InGaZnO₄ quenched into the amorphous state at 270 K ps⁻¹, O atom (bonded to 1 In, 1 Ga and 2 Zn at 1.87 to 2.19 Å), melt-quench model no. 3, without defects; HSE06 on r2SCAN geometries (remark: such values missed their lab check; a learned potential made the glass); C_Q(¹⁷O): -2.14 MHz
amorphous indium-zinc oxide (2:1 In:Zn), O atom (bonded to 3 In and 1 Zn; to 2 In and 1 Zn without the defect; 3.38 Å from the defect) at interstitial H (charge +1; as a hydroxyl; nearest metals In at 2.6 Å, Zn at 2.6 Å, In at 2.7 Å, In at 3.1 Å and In at 3.2 Å); HSE06 on r2SCAN geometries (remark: such values missed their lab check; a learned potential made the glass; includes a lasting rearrangement of the glass); C_Q(¹⁷O): -3.30 MHz
In-Ga-Zn oxide (amorphous, 2:3:1 metal atomic ratio), O atom (bonded to 2 Ga and 1 Zn; 2.48 Å from the defect) at an O vacancy holding one H (charge -1; as H on metal; the missing O was bonded to 1 In and 2 Ga; nearest metals Ga at 1.8 Å, Ga at 1.8 Å, In at 2.1 Å, Ga at 3.6 Å and Ga at 3.6 Å); HSE06 on r2SCAN geometries (remark: such values missed their lab check; a learned potential made the glass; it may ionize in a larger cell; metals trap two of the electrons, and in HSE06 such forms are almost never as stable as charge +1; the sign means little, as η is near 1); C_Q(¹⁷O): 5.24 MHz
In-Ga-Zn oxide (amorphous, 3:2:1 metal atomic ratio), O atom (bonded to 1 In and 2 Ga; 2.97 Å from the defect) at interstitial H (charge +1; as a hydroxyl; nearest metals Ga at 2.4 Å, Ga at 2.7 Å, In at 2.8 Å, Ga at 3.1 Å and Ga at 3.4 Å); HSE06 on r2SCAN geometries (remark: such values missed their lab check; a learned potential made the glass); C_Q(¹⁷O): 6.25 MHz
In-Ga-Zn oxide (amorphous, 1:2:1 metal atomic ratio), O atom (bonded to 1 In, 2 Ga and 1 Zn; 3.02 Å from the defect) at interstitial H (charge +1; as a hydroxyl; nearest metals Zn at 2.4 Å, Zn at 2.5 Å, Zn at 2.7 Å, Ga at 3.1 Å and Ga at 3.1 Å); LAK on r2SCAN geometries (remark: such values missed their lab check; a learned potential made the glass); C_Q(¹⁷O): -0.52 MHz
In-Ga-Zn oxide (amorphous, 3:1:2 metal atomic ratio), O atom (bonded to 4 In; 3.68 Å from the defect) at an O vacancy holding one H (charge +1; as H on metal; the missing O was bonded to 3 In; nearest metals In at 2.0 Å, In at 2.0 Å, In at 2.2 Å, Ga at 3.5 Å and Zn at 3.7 Å); LAK on r2SCAN geometries (remark: such values missed their lab check; a learned potential made the glass); C_Q(¹⁷O): -2.50 MHz
In-Ga-Zn oxide (amorphous, 2:1:2 metal atomic ratio), O atom (bonded to 2 In, 1 Ga and 1 Zn; 3.82 Å from the defect) at an O vacancy holding one H (charge -1; as H on metal; the missing O was bonded to 3 In; nearest metals In at 2.1 Å, In at 2.1 Å, In at 2.2 Å, Ga at 3.3 Å and In at 3.3 Å); HSE06 on r2SCAN geometries (remark: such values missed their lab check; a learned potential made the glass; metals trap two of the electrons, and in HSE06 such forms are almost never as stable as charge +1); C_Q(¹⁷O): -2.66 MHz
amorphous In-Ga-Zn oxide (In:Ga:Zn = 4:1:1), O atom (bonded to 3 In and 1 Zn; 3.30 Å from the defect) at interstitial H (charge -1; as H on metal; nearest metals In at 1.8 Å, In at 2.0 Å, In at 2.4 Å, In at 3.2 Å and In at 3.6 Å); LAK on r2SCAN geometries (remark: such values missed their lab check; a learned potential made the glass; the structure isn't a minimum in HSE06; usually not the lowest form at this charge; includes a lasting rearrangement of the glass); C_Q(¹⁷O): 2.77 MHz
amorphous indium-gallium oxide (3:1 In:Ga), O atom (bonded to 2 In and 1 Ga; to 3 In and 1 Ga without the defect; 2.48 Å from the defect) at an O vacancy (charge +2; the missing O was bonded to 4 In; nearest metals In at 2.0 Å, In at 2.2 Å, In at 2.3 Å, In at 3.0 Å and Ga at 3.2 Å); r2SCAN meta-GGA (remark: such values missed their lab check; a learned potential made the glass); C_Q(¹⁷O): 3.92 MHz; electric field gradient asymmetry parameter: 0.33
In-Ga-Zn oxide (amorphous, 4:2:3 metal atomic ratio), O atom (bonded to 2 In, 1 Ga and 1 Zn; 2.87 Å from the defect) at interstitial H (charge -1; as a hydroxyl; nearest metals Ga at 2.2 Å, Zn at 2.2 Å, Ga at 2.5 Å, Zn at 2.6 Å and In at 3.1 Å); LAK on r2SCAN geometries (remark: such values missed their lab check; a learned potential made the glass; metals trap two of the electrons, and in HSE06 such forms are almost never as stable as charge +1; includes a lasting rearrangement of the glass); C_Q(¹⁷O): 1.97 MHz
amorphous indium-zinc oxide (1:3 In:Zn), O atom (bonded to 2 In and 2 Zn; 2.64 Å from the defect) at an O vacancy (charge +2; the missing O was bonded to 1 In and 4 Zn; nearest metals Zn at 2.0 Å, Zn at 2.0 Å, In at 2.3 Å, Zn at 2.8 Å and Zn at 2.9 Å); r2SCAN meta-GGA (remark: such values missed their lab check; a learned potential made the glass; the sign means little, as η is near 1); C_Q(¹⁷O): 2.87 MHz; electric field gradient asymmetry parameter: 0.99
amorphous Ga2O3, O atom (bonded to 3 Ga at 1.83 to 2.19 Å) (the lower in coupling of 2 such), defect-free, quenched sample 3; r2SCAN meta-GGA (remark: such values missed their lab check; a learned potential made the glass); C_Q(¹⁷O): 4.36 MHz; electric field gradient asymmetry parameter: 0.59